* substitutional fluorine impurity (F_O) in amorphous In-Ga-Zn-O of composition In:Ga:Zn = 2:1:2, mean value over the sites: DD-PBE0 (remark: a learned potential made the glass; not checked against measurements; some of the neutral vacancies are shallow in r2SCAN, and may ionise in a larger cell) Fermi level, counted upwards from the conduction band minimum, at which the ion takes two electrons and parts into a neutral O vacancy and a distant ion (charge +1) 0.40 eV
* F dopant at the O site of amorphous Ga-Zn-O with cation ratio Ga:Zn = 5:1, Ga–O bond distances of 1.79, 1.88 and 1.91 Å at this oxygen site before the defect is introduced: DD-PBE0 (remark: a learned potential made the glass; not checked against measurements; one site in one model; it settled at another place or with other bonds) Fermi level, counted upwards from the conduction band minimum, at which the ion takes two electrons and parts into a neutral O vacancy and a distant ion (charge +1) -1.03 eV